Calculated properties

| crystal | symmetry | method | heat of formation [eV/atom] |
|---|---|---|---|
| triclinic C6H2B2Cl2Se4 | P-1 | r2SCAN+D3(BJ)-ATM | -0.15 |